DFT results

Within r2SCAN meta-GGA, Cs2Al2P2S in No. 12 (-2% isotropic strain within the (001) plane) is found to have a lowest zone-center optical phonon frequency (negative if imaginary) of 51.16 1/cm.